Computed values

PbGe₂Br₆, neutral missing Br atom (next to 3 Ge) in a sheet, 27-atom simulation cell / HISS / computed maximum gap around the Fermi energy: 1.909 eV / largest atomic spin magnetic moment: 0.240 μB
RbCl (R3m), Se substituting for Cl (site 2 of 2), 1 in 14 / HSE06 / computed maximum gap around the Fermi energy: 2.663 eV / computed energy gap between occupied and unoccupied states: 1.756 eV / net μ_spin per cell: 1 μB; vs experiment: undoped RbCl (Fm-3m): band gap 8.3 eV
Ge₅Si (C2, no. 5) / DD-r2SCANH / computed maximum gap around the Fermi energy: 1.008 eV / computed energy gap between occupied and unoccupied states: 1.008 eV
SnZrCl6 (R-3), Al substituting for Sn, 1 in 4 / HISS / computed maximum gap around the Fermi energy: 3.491 eV / net μ_spin per cell: 1 μB / largest atomic spin magnetic moment: 0.184 μB
Ni₂InTaO₆ (R3, no. 146), Se substitutional on O (site 1 of 2), 1/24 substitution / MS-PBEl / computed maximum gap around the Fermi energy: 1.750 eV / computed energy gap between occupied and unoccupied states: 1.750 eV
Al₃PAsSb (P3m1, no. 156) / HSE06 / computed maximum gap around the Fermi energy: 1.089 eV / computed energy gap between occupied and unoccupied states: 1.089 eV
MgCu₂SiSSe₃ (Cm, no. 8), Cl substitutional on S, 1/4 substitution / r2SCANh / computed maximum gap around the Fermi energy: 1.297 eV / computed energy gap between occupied and unoccupied states: 1.297 eV / net μ_spin per cell: 1 μB / largest atomic spin magnetic moment: 0.252 μB
HfVO₄ (C2/m, no. 12), Sc substitutional on vanadium, 1/6 substitution / r2SCAN+D3(BJ) (remark: doubtful) / computed maximum gap around the Fermi energy: 1.678 eV